DFT results

- alpha-quartz silica in P3_221, (0001) surface, film thickness 9.2 Å: HSE06 conduction band minimum below the vacuum level 4.39 eV [measured: SiO2 (phase not stated): electron affinity = 0.9 eV]
- ZrB12 (zirconium dodecaboride) in Fm-3m: LDA electronic DOS in a window of about ±0.4 eV centered on the Fermi energy 0.100 states/eV per atom